Relaxed structures from a DFT study of the gas-phase oxidative addition Ru(acac)2(CO) + SiH2Cl2 → RuH(SiHCl2)(acac)2(CO); acac: acetylacetonate

They can include metastable forms and fragments. Learned potentials proposed many of the starting structures.

A free molecule (11 C, 2 Cl, 16 H, 5 O, 1 Ru and 1 Si atoms, singlet), relaxed in ωB97X-D3(BJ):
36
pbc="F F F"
Ru -1.141 -0.202 -0.206
C 0.21 2.97 -2.813
H 0.69 2.282 -3.524
H 0.844 3.854 -2.668
H -0.753 3.275 -3.252
C -0.049 2.228 -1.526
O -0.802 1.21 -1.663
C 0.513 2.693 -0.329
H 1.126 3.592 -0.385
C 0.313 2.126 0.943
C 0.92 2.79 2.155
H 0.114 3.073 2.849
H 1.509 3.679 1.897
H 1.559 2.061 2.676
O -0.357 1.078 1.197
C 2.879 -1.785 -0.41
H 3.409 -0.821 -0.378
H 3.423 -2.525 0.191
H 2.857 -2.11 -1.461
C 1.461 -1.58 0.064
O 0.814 -0.696 -0.579
C 0.974 -2.345 1.14
H 1.667 -3.055 1.59
C -0.303 -2.26 1.721
C -0.624 -3.116 2.922
H 0.215 -3.76 3.216
H -0.895 -2.46 3.763
H -1.504 -3.737 2.696
O -1.269 -1.52 1.346
C -2.889 0.348 0.189
O -3.941 0.691 0.467
Cl -0.795 -1.408 -3.672
Si -2.18 -0.889 -2.26
H -2.907 0.295 -2.735
Cl -3.622 -2.367 -2.226
H -1.468 -1.607 -0.935

The reactants' complex (11 C, 2 Cl, 16 H, 5 O, 1 Ru and 1 Si atoms, singlet), relaxed in ωB97X-D3(BJ):
36
pbc="F F F"
Ru 0.35 0.299 0.057
C 3.384 -2.46 1.404
H 4.135 -1.699 1.665
H 3.876 -3.315 0.922
H 2.917 -2.792 2.344
C 2.325 -1.828 0.533
O 1.778 -0.801 1.025
C 2.027 -2.419 -0.721
H 2.631 -3.281 -1.007
C 1.005 -2.053 -1.603
C 0.805 -2.842 -2.874
H -0.232 -3.209 -2.917
H 1.496 -3.691 -2.958
H 0.946 -2.168 -3.733
O 0.172 -1.092 -1.447
C -0.222 3.294 3.101
H -0.366 2.615 3.956
H -0.911 4.145 3.189
H 0.816 3.657 3.145
C -0.417 2.518 1.82
O 0.355 1.519 1.689
C -1.407 2.938 0.908
H -1.978 3.826 1.183
C -1.768 2.308 -0.296
C -2.907 2.874 -1.112
H -3.357 3.762 -0.651
H -3.678 2.098 -1.238
H -2.535 3.13 -2.116
O -1.233 1.268 -0.798
C 1.564 1.295 -0.833
O 2.335 1.929 -1.403
Cl -1.431 -1.152 1.274
Si -2.298 -1.965 -0.434
H -1.534 -3.159 -0.817
H -2.504 -0.927 -1.444
Cl -4.138 -2.624 0.188
